According to TM, the (101) facet of Z phase (CrTaN) (11.1 Å thick film) has an E_vac − EF of 4.65 eV.
According to HSE06, rhombohedral InSbO2 (R-3m, no. 166) (remark: doubtful) has a N(E) within ~0.4 eV of EF of 0.136 states/eV per atom.
At the DD-r2SCANH level, a neutral missing nitrogen atom (VN) (site 2 of 3) in orthorhombic strontium lanthanum niobium nitride Sr2LaNbN4 (Pmn21, no. 31) (calculated in a cell of 32 atoms) shows a computed largest gap near EF of 0.890 eV, a computed energy gap between occupied and unoccupied states of 0.868 eV, a M_tot per cell of 1 Bohr magnetons and a maximum site-projected spin moment of 0.078 Bohr magnetons.
At the LDA level, a neutral selenium antisite on the sulfur site (SeS) in orthorhombic W3NbS2Se6 (Imm2, no. 44) (calculated in a cell of 24 atoms) shows a N(E) within ~0.4 eV of EF of 0.338 states/eV per atom.
At the r2SCAN+SOC level, the (100) facet of tetragonal intermetallic Pt5Ag4 (I4/mmm, no. 139) (8.5 Å thick film) shows a N(E) within ~0.2 eV of EF of 0.855 states/eV per atom.
According to LC-ωPBE, a beryllium substitutional on zinc (BeZn) in hexagonal zinc metatitanate (1 in every 8 substituted) has a computed largest gap near EF of 10.07 eV and a computed energy gap between occupied and unoccupied states of 10.07 eV. Experimentally, undoped ZnTiO3 (R-3) has a band gap of 3.06 eV.
According to PET-OMat-S+D3(BJ) (machine-learned potential), a neutral germanium antisite on the silicon site (GeSi) in monoclinic Mg2GeSi2O8 (C2/m, no. 12) (vs. pure elements, 26 atoms/cell) has a formation energy E_f of 3.17 eV.
At the OFR2 level, a tungsten substitutional on silicon (WSi) in trigonal tantalum disilicide (P3112, no. 151) (1 in every 18 substituted) (remark: doubtful: it includes the strain energy of another functional's geometry) shows a substitutional energy of 2.42 eV.
At the HSE06 level, the (100) surface of Zn2In3 (P4/mbm) (3.6 Å film) (remark: doubtful) shows a N(E) within ~0.2 eV of EF of 0.579 states/eV per atom.
According to r2SCAN, Ti2TaNbC4 (Pmm2) has a N(E) within ~0.4 eV of EF of 0.295 states/eV per atom.
According to GAM, the (110) facet of orthorhombic mercury zinc sulfide HgZn2S3 (Cmc21, no. 36) (7.6 Å thick film) (remark: doubtful: it includes the strain energy of another functional's geometry) has a surface energy γ of 0.26 J m⁻².
At the r2SCAN level, the (100) facet of orthorhombic intermetallic Co2PtNi4 (Imm2, no. 44) (3.8 Å thick film) shows an E_vac − EF of 4.50 eV.